DFT results

Task: estimate the DFT-r2SCAN result for TiPd$_{5}$Hg$_{2}$ (space group P4/mmm, #123).
Answer: shear modulus 54 GPa and Young's modulus 144 GPa